Computed values

a-InGaZnO$_{4}$ model prepared by cooling at 270 K/ps, O atom (bonded to 2 Ga and 1 Zn; 2.62 Å from the defect) at interstitial H (charge -1; as H on metal; nearest metals Zn at 1.6 Å, Ga at 2.4 Å, Ga at 2.6 Å, Zn at 3.3 Å and Zn at 3.4 Å); HSE06 on r2SCAN geometries (remark: such values missed their lab check; a learned potential made the glass; usually not the lowest form at this charge; includes a lasting rearrangement of the glass); quadrupole coupling C_Q of ¹⁷O: 5.37 MHz